DFT results

| Crystal | System | Functional | Remark | Bader charge of the Er atom (defect charge +1) [e] |
|---|---|---|---|---|
| tetragonal PbTiO3 | substitutional erbium impurity at the titanium site | r2SCAN meta-GGA | this charge state isn't settled | 2.18 |